DFT results

Formula	Symmetry	Case	Method	Remark	Ionization potential [eV]
SnTiHfS₆	R3	sheet, 1L	DFT (LDA)	doubtful	6.69